| compound | space group | system | functional | remark | wavenumber of the lowest-lying optical phonon at the Brillouin zone centre (negative if imaginary) [cm⁻¹] |
|---|---|---|---|---|---|
| GdZnPb | P6_3/mmc | - | SevenNet-l3i5 (machine-learned potential) | doubtful: it relaxed to a cell whose proportions differ from the given one's by over 8% | -89.99 |
| L12 AuCu3 | - | +1% uniaxial strain along [001] | CHGNet 0.3.0 (machine-learned potential) | - | 84.53 |
| AgAsO2 | C2/m | - | SevenNet-0 (machine-learned potential) | - | 36.41 |
| Na6SbBi | P-6m2 | - | PET-MAD-S 1.6 (machine-learned potential) | - | 35.77 |